First-principles data

B on the Si site at the coincidence interface between tetragonal WSi2(110) and N-terminated TiN(111), on the most loosely packed Si site, 0.71 nm²/solute, 4:9 matched surface cells, rotated 0.2°, TiN strained by 1.2%/0.4% / r2SCAN meta-GGA (remark: not checked against measurements; an idealized interface, with no sites tried inside the TiN) / solute binding energy relative to a substitutional site in bulk WSi2, negative if bound: 0.16 eV